Calculated properties

## monoclinic silver chromium oxide (AgCrO4) [P21/c]
r2SCAN+rVV10 results
mean Bader basin volume (Ag): 14.7 Å³
mean Bader basin volume (Cr): 7.2 Å³
mean Bader basin volume (O): 14.3 Å³

## tetragonal intermetallic Zr3Mn2Rh [P4/mmm]
r2SCAN results
mean Bader basin volume (Zr): 16.0 Å³
mean Bader basin volume (Mn): 19.9 Å³
mean Bader basin volume (Rh): 22.2 Å³

## clinopyroxene NaScGe2O6
r2SCAN results
mean Bader basin volume (Na): 8.6 Å³
mean Bader basin volume (Sc): 8.4 Å³
mean Bader basin volume (Ge): 7.6 Å³
mean Bader basin volume (O): 15.3 Å³

## trigonal EuCrPoO6 [P-31c]
r2SCAN results
mean Bader basin volume (Eu): 16.3 Å³
mean Bader basin volume (Cr): 7.1 Å³
mean Bader basin volume (Po): 12.5 Å³
mean Bader basin volume (O): 14.2 Å³